Calculations on a neutral P vacancy (8-fold site) in Rb3KCu2P2 (space group Pm) (32-atom cell) with GW (G0W0 from r2SCAN) (remark: doubtful) yield a theoretical width of the largest electronic gap close to E_F of 0.740 eV and a theoretical electronic gap between occupied and empty levels of 0.740 eV.
With DFT-HSE06, we obtain for selenium replacing sulfur (Se_S) (2-fold site) in KAsS₃ (space group P1) (substituted fraction x = 1/18) a theoretical width of the largest electronic gap close to E_F of 2.797 eV and a theoretical electronic gap between occupied and empty levels of 2.797 eV.